Computed values

## TaB on GaAs(110)
r2SCAN meta-GGA results
interface energy E_int: 1.85 J m⁻²

## silicon(111)–nickel disilicide interface, with interfacial P
r2SCAN meta-GGA results
interface energy E_int: 0.30 J m⁻²